At the r2SCAN, with independent particles level, orthorhombic CaGe [Cmcm] shows a film's extinction coefficient k at 365 nm of 2.47 and a film's refractive index n at 365 nm of 2.93.
At the HSE06 with spin-orbit coupling level, trigonal BaSiTeO6 [P312] shows an excess of the least direct gap over the band gap by HSE06 with spin-orbit coupling of 0.21 eV and a narrowing of HSE06's band gap by spin-orbit coupling of 0.01 eV.